| Compound | System | Theory | Remark | ⁷¹Ga C_Q [MHz] |
|---|---|---|---|---|
| amorphous In-Ga oxide (In:Ga = 1:5) | Ga atom (bonded to 5 O; to 4 O without the defect; 3.79 Å from the defect) at an O vacancy with two H 3.9 and 4.1 Å away (charge 0; as two H on metals; the missing O was bonded to 3 Ga; the metals nearest to the vacant site are Ga at 2.1 Å, Ga at 2.1 Å, Ga at 2.8 Å, Ga at 2.9 Å and Ga at 2.9 Å) | LAK on r²SCAN geometries | such values missed their lab check; a learned potential made the glass; includes a lasting rearrangement of the glass | 16.3 |